First-principles data

We ran GGA-PBEsol on Ta3VC4 (space group P21/m) and found that its formation energy from the elements is -0.6 eV atom⁻¹. We ran HSE06@PBE on SnGe2N4 (space group R3m) (+2.4% shear strain between [1-100] and [11-20]) and found that its calculated energy band gap is 2.1 eV. Experiment gives TiS (rhombohedral, high temperature form) a density of 4.5 g/cm³. When TiS (space group P63mc) is calculated with GGA-PBEsol, the calculated density is 3.653 g/cc, the mean NN distance is 2.315 angstrom, the unit-cell edge length a is 3.427 angstrom, the c-axis lattice parameter is 7.146 angstrom and the smallest separation between any titanium atom and another atom is 2.315 angstrom. When CaAl2HfO6 (space group I-42m) is calculated with SevenNet-l3i5 (machine-learned potential) (remark: without LO-TO splitting), the highest phonon wavenumber at q = 0 (without LO–TO splitting) is 763 cm^-1. When CdSnO2 (space group P21/m) (at the lattice parameters of PbSnO2) is calculated with HSE06@PBE, the calculated Eg^dir is 1.210 eV. We ran SevenNet-0 (machine-learned potential) on MgLaYO4 (space group I4mm) and found that its frequency of the lowest Γ-point optical mode (negative values denote imaginary frequencies) is -111.6 cm^-1. When ScGaO3 (space group P63/mmc) is calculated with MACE-MPA-0 (machine-learned potential), the total energy with respect to the C2/m structure is -60.51 meV atom⁻¹. When Nb3CS2 (space group P-3m1) (P = 3 GPa) is calculated with GGA-PBE, the N(E) within ~0.4 eV of EF is 0.695 states/eV per atom. When Zr2Co12P7 (space group P-6) is calculated with GGA-PBE, the maximum local spin moment is 0.780 μ_B. When CoPdNi2Ge4 (space group Pm) is calculated with SevenNet-0 (machine-learned potential), the shear modulus (VRH average) is 27.97 GPa, the polycrystalline Young's modulus (Hill) is 78.44 GPa, the polycrystalline Poisson's ratio ν (Hill average) is 0.402, the polycrystalline longitudinal elastic wave velocity vl is 4.528 km/s, the polycrystalline transverse sound velocity is 1.830 km/s and the elastic Debye temperature θD is 254.5 K. When InBNP (space group P3m1) is calculated with PBE+D3(BJ), the frequency of the lowest Γ-point optical mode (negative values denote imaginary frequencies) is 30.91 cm^-1. We ran GGA-PBEsol on full-Heusler Co2MnSi (remark: doubtful) and found that its N(E) within ~0.2 eV of EF is 0.294 states/eV per atom, its shear modulus (VRH average) is 118.1 GPa, its polycrystalline Young's modulus (Hill) is 305.4 GPa, its second-order elastic constant C11 is 347.4 GPa, its second-order elastic constant C12 is 195.7 GPa and its polycrystalline Poisson's ratio ν (Hill average) is 0.293. We ran LAK on AlNbRu6 (space group P4/mmm) (under biaxial strain of +2.4% in the (001) plane) and found that its N(E) within ~0.2 eV of EF is 1.299 states/eV per atom. We ran r²SCAN on Zr10Al6O (space group P-31m) and found that its N(E) within ~0.4 eV of EF is 0.802 states/eV per atom. When GaAl3O6 (space group R3) (under biaxial strain of -1.5% in the (0001) plane) is calculated with DFT-LDA, the mean atomic volume is 8 Å³ per atom. When TiVO4 (space group I-4m2) (started as F222) is calculated with GGA-PBE (remark: doubtful: it includes the strain energy of another functional's geometry), the formation energy from the elements is -2.6 eV atom⁻¹. When unstrained GaP (sphalerite, F-43m) is measured, the hole mass is 0.67 m_e. We ran GGA-PBE on wurtzite gallium monophosphide (+2.4% uniaxial deformation along [11-20]) and found that its hole effective mass mh* harmonically averaged over directions is 0.224 mₑ, its E_strain is 4.650 meV atom⁻¹ and its uniaxial tensile stress (negative in compression) is 2.925 GPa. When CuGaBr4 (space group P2/m) is calculated with PBE+D3(BJ), the calculated Eg^dir is 0.421 eV. When AlN (aluminium nitride) (applied [0001]–[11-20] shear of +3.6%) is calculated with GGA-PBEsol, the electron band mass is 0.35 mₑ. We ran GGA-PBE on InGaAsSb (space group R3m) and found that its frequency of the lowest Γ-point optical mode (negative values denote imaginary frequencies) is 42.46 cm^-1. When Zn2NBr (space group P3m1) is calculated with vdW-DF-cx, the mean atomic volume is 18 Å³ per atom. When TaNbRu2 (space group P4/mmm) is calculated with PBEsol+SOC (remark: doubtful: it includes the strain energy of another functional's geometry), the formation energy from the elements is -0.2 eV atom⁻¹. We ran GGA-PBEsol on Cd2Zn3S5 (space group R3m) and found that its electron band mass is 0.15 mₑ. We ran GGA-PBE on BaSrHf2O6 (space group P4/mmm) (+1% uniaxial deformation along [010]) and found that its hole effective mass mh* harmonically averaged over directions is 1.241 mₑ, its E_strain is 0.995 meV atom⁻¹ and its uniaxial tensile stress (negative in compression) is 2.365 GPa.